DFT results

With r²SCAN, we obtain for CsKPO3F (Pnma) an average bond length from Cs to its 7 closest atoms of 3.099 Å.